DFT results

transition-state theory on HSE06-D3(BJ)//r²SCAN+rVV10 with a ωB97M-V cluster correction run on silicon (100)-(2×1) with a single chlorine on each dimer atom, etch step (*Si)2GeCl2 + HCl(g) → (*Si)GeCl3 + *SiH (HCl breaking the Ge-Si back bond; once the site has reacted with 1 Cl2; Ge in place of the reacting Si atom), 1.18 nm² slab cell (remark: r2SCAN+rVV10 missed its lab check on barriers; a lower path may exist; includes the strain of a crowded layer) finished: log10 of the rate of crossing the barrier in s⁻¹ (from the gas at 1 Torr, per free site, 25 °C) = -26.5, log10 of the rate of crossing the barrier in s⁻¹ (from the gas at 1 Torr, per free site, 250 °C) = -14.1, log10 of the rate of crossing the barrier in s⁻¹ (from the gas at 1 Torr, per free site, 600 °C) = -7.3, log10 of the rate constant of crossing the barrier in s⁻¹ (from the adsorbed state, 25 °C) = -21.5, log10 of the rate constant of crossing the barrier in s⁻¹ (from the adsorbed state, 250 °C) = -7.6, log10 of the rate constant of crossing the barrier in s⁻¹ (from the adsorbed state, 600 °C) = -0.2